When tetragonal Fe1 Ga7 N1 (space group I4mm) is calculated with SevenNet-0 (machine-learned potential), the largest normal-mode wavenumber at the simulation cell's Brillouin-zone center is 698.8 cm^-1.

We ran r2SCAN+D3(BJ) on trigonal Al1 Ga1 S1 Se1 (space group P3m1) and found that its electron effective mass is 0.53 mₑ.

When monoclinic Ag3 Au2 Pd1 Sn8 (space group Pm) is calculated with r2SCAN, the average volume per atom is 23.5 Å³/atom.

We ran r2SCAN on a tetragonal Nb1 Ti2 Zn1(100) slab (space group I4/mmm) (3.9 Å thick film) and found that its work function is 3.92 eV.

We ran LAK on CsCl-type ruthenium monoaluminide (remark: doubtful) and found that its reflectivity at 589 nm is 52.49 %, its index of refraction at 589 nm is 0.936 and its k at 589 nm is 2.033.

When a tetragonal Ca1 Co1 Ge2 Mn1(100) slab (space group I-4m2) (3.9 Å thick film) is calculated with PBEsol, the mean nearest-neighbor separation is 2.471 Å, the film thickness (nucleus to nucleus) is 3.101 Å and the smallest interatomic separation is 2.312 Å.

We ran HSE06+D3(BJ) on V substituting for Pt in PtSSe (space group R-3m) (1 in 8) (remark: doubtful: it includes the strain energy of another functional's geometry) and found that its substitutional energy is -0.88 eV.

We ran r2SCAN on In4AsNSb2 (space group Pm) and found that its shear sound speed (polycrystalline) is 2.008 km/s and its Debye temperature (elastic) is 221.2 K.

When the (010) surface of TaNi4Ga (space group C2/m) (15.5 Å film) is calculated with r2SCAN, the mean nearest-neighbor separation is 2.510 Å, the film thickness (nucleus to nucleus) is 14.20 Å and the smallest interatomic separation is 2.463 Å.

We ran r2SCAN on tetragonal Hg2 Pd1 Zr1 (space group P4/mmm) and found that its B_0 is 117 GPa.

We ran PBEsol on orthorhombic Si10 V1 W4 (space group Fmmm) and found that its average volume per atom is 13.2 Å³/atom.

We ran PBEsol+SOC on the neutral V_{Na} defect in elpasolite K2NaFeF6 (40-site supercell) and found that its net μ_spin per cell is 18.98 Bohr magnetons, its maximum site-projected spin moment is 4.130 Bohr magnetons and its largest single-atom μ_orb (magnitude) is 0.014 Bohr magnetons.

We ran PBEsol on an orthorhombic Fe1 Pt3 V2(010) slab (space group Cmmm) (11.3 Å thick film) (remark: not the ground state; doubtful) and found that its E_surf is 2.68 J/m².

When orthorhombic N7 Nb1 Ti4 Zr2 (space group Immm) is calculated with SevenNet-l3i5 (machine-learned potential), the B_0 is 280 GPa.

When SrMg9Y2 (space group R-3m) is calculated with r2SCAN+SOC, the DOS near E_F (about ±0.4 eV) is 0.758 states/eV per atom.

We ran PBEsol on the (001) surface of Y4Ga2N (space group I4/mmm) (22.3 Å film) and found that its calculated bandgap is 0.00 eV.

When S substituting for O (next to 1 P) in H2MnPO5 (space group C2/c) (1 in 20) is calculated with PBEsol (remark: not the ground state), the substitutional energy is 3.26 eV.

When tetragonal Ta1 Ti1 (space group P4/mmm) is calculated with r2SCAN, the DOS near E_F (about ±0.4 eV) is 1.610 states/eV per atom.

We ran HSE06 on a trigonal Al1 As3 In2(10-10) slab (space group P-3m1) (10.2 Å thick film) and found that its work function is 4.47 eV.

When the S_{O} defect in monoclinic As2 Ba2 Mn2 O1 (space group C2/m) (1/4 substitution) is calculated with r2SCAN+rVV10, the net μ_spin per cell is 0.000 Bohr magnetons and the maximum site-projected spin moment is 3.968 Bohr magnetons.

When Ca2HfPbO6 (space group P21/c) is calculated with r2SCAN+rVV10 (remark: doubtful: it includes the strain energy of another functional's geometry), the formation enthalpy is -2.86 eV/atom.

When a sheet of orthorhombic Mg1 O3 Sn2 (space group Pmmn) (N = 2 layers) is calculated with r2SCAN+D3(BJ), the calculated bandgap is 1.71 eV.

When monoclinic Fe1 Ru1 Te4 (space group P2/m) is calculated with WC, the calculated HOMO-LUMO gap is 0.034 eV.

We ran PBEsol on a trigonal Ge1 I1 K1 O6(11-20) slab (space group P312) (10.1 Å thick film) and found that its calculated lowest direct band-gap energy E_dir is 0.979 eV.

We ran MACE-MPA-0 (machine-learned potential) on a tetragonal Al3 Ba1 Zn1(100) slab (space group I-4m2) (11.2 Å thick film) and found that its E_surf is 0.72 J/m².

We ran r2SCAN-L on the In_{Pd} defect (site 2 of 3) in orthorhombic Ca1 Pd4 Sb3 Sr2 (space group C222) (1/12 substitution) and found that its DOS near E_F (about ±0.4 eV) is 0.414 states/eV per atom.

We ran HSE06 on the neutral V_{Pd} defect in tetragonal Ba1 Ca3 Pd1 (space group I4mm) (25-site supercell) and found that its calculated HOMO-LUMO gap is 0.000 eV.

When the Sn_{Ti} defect (site 1 of 2) in hexagonal Bi1 N2 S1 Ti4 (space group P-6m2) (1/16 substitution) is calculated with r2SCAN+SOC, the DOS near E_F (about ±0.4 eV) is 0.512 states/eV per atom.

We ran PBEsol on a neutral Zr vacancy (site 3 of 3) in Zr5Ru6Al (space group Immm) (24-atom cell, from the pure elements) and found that its E_form is 4.75 eV.

We ran HISS+SOC on tetragonal Nb1 Se1 Si1 (space group P4/nmm) and found that its calculated bandgap is 0.00 eV.

We ran optB86b-vdW on a neutral Te vacancy (6-fold site) in a sheet of Bi2Sb2S3Te3 (20-atom cell) and found that its ionization potential (IP) is 4.84 eV.

We ran r2SCAN+SOC on Ti2Te (space group I4/mmm) and found that its DOS near E_F (about ±0.2 eV) is 0.683 states/eV per atom and its ⟨v_F⟩ is 4.093 10⁵ m/s.